Calculated properties

crystal & case & theory & remark & reaction energy (each species adsorbed separately) [eV] \\
\hline
the reaction BH* → B* + H* on Mo(110) precovered with 23.2 B per nm² & 1.12 nm² cell & rev-vdW-DF2 & not checked against measurements & -0.47 \\
surface reaction SiH2Cl2* → SiHCl2* + H* on the silicon-terminated (111) face of C54-phase TiSi2 at an initial N(CH3)2 coverage of 3.7 per nm² & 1.36 nm² cell & optB88-vdW//rev-vdW-DF2 & not checked against measurements; an adsorbed state may be short-lived; it may split as it lands; the layer rearranges into a higher form than its reference, and a lower one may exist & -0.43 \\